orthorhombic Ca2AsH in #63, neutral As vacancy (VAs), 32-atom supercell, referenced to the pure elements
functional: r2SCAN
energy of formation: 4.40 eV